Calculations on NbWSi4 (Cmmm) with PBEsol (remark: without LO-TO splitting) yield a top zone-centre optical mode of 401 cm^-1.
Calculations on the InAl2Sb3 (11-20) surface (#156) (d_slab = 6.6 Å) with PW91 yield a conduction band minimum below the vacuum level of 4.6 eV.
Calculations on a neutral nitrogen vacancy (next to 1 Al and 2 Ta) in AlTaN2O (#9) (periodic cell with 40 atoms) with PBE yield a mean outward relaxation of the nearest neighbours around the defect of -0.093 Å and a max. displacement of host atoms of 0.200 Å.
Calculations on the alpha-PbO2-type GeO2 (100) surface (d_slab = 8.6 Å) with PBE yield a conduction band minimum below the vacuum level of 6.4 eV.
With PBE+D3, we obtain for ordered In0.5Ga0.5Sb (#156) (remark: doubtful: it includes the strain energy of another functional's geometry) an E_f of -0.1 eV/atom.
With SevenNet-0 (machine-learned potential), we obtain for a sheet of ordered GaTe0.125Se0.375S0.5 (remark: doubtful: the cell and its end members may not have kept one structure) a mixing enthalpy ΔH_mix with respect to Ga2SeS and Ga2TeS in the same 2D structure of -6.746 meV/atom.
Calculations on a neutral Sb-on-Ga antisite in In2GaAlSb4 (P-4m2) (32-atom cell) with r²SCAN yield a calculated energy gap between occupied and unoccupied states of 0.000 eV.
Calculations on TiSnO4 (#65) with MACE-MPA-0 (machine-learned potential) yield an E_f of -2.5 eV/atom.
With LDA, we obtain for the Ag3In (10-10) surface (#164) (d_slab = 10.4 Å) a surface energy σ of 0.8 J/m^2.
With AM05, we obtain for a neutral Al vacancy (4-fold site) in Al3S4 (Fd-3m) (56-atom cell) a DOS within ~0.4 eV of EF of 0.162 states/eV per atom.
With PBE, we obtain for TaV3Nb2N6 (#174) an average volume per atom of 11 A^3/atom.
Calculations on TiMo3N4 (#187) with PBE yield a DOS within ~0.4 eV of EF of 0.448 states/eV per atom, a polycrystalline shear modulus in the Voigt-Reuss-Hill approximation of 210.5 GPa, an aggregate Young's modulus Y (VRH) of 518.7 GPa, a C11 of 568.3 GPa, a C12 of 172.5 GPa and a C13 of 186.0 GPa.
Calculations on TaWSe2Te2 (P3m1) (under +2% of biaxial strain in the (0001) plane) with rev-vdW-DF2 yield a DOS within ~0.4 eV of EF of 0.416 states/eV per atom.
Calculations on the Al6As5P (010) surface (#8) (d_slab = 18.1 Å) with PBE yield a conduction band minimum below the vacuum level of 4.4 eV.
With r²SCAN, we obtain for lanthanum incorporated on the strontium sublattice in SrPd5 (#191) (on 1 of 6 sublattice sites) a DOS within ~0.4 eV of EF of 0.788 states/eV per atom.
Calculations on phosphorus incorporated on the selenium sublattice in NbMoS2Se2 (#187) (on 1 of 8 sublattice sites) with r2SCAN+SOC yield a DOS within ~0.4 eV of EF of 0.371 states/eV per atom.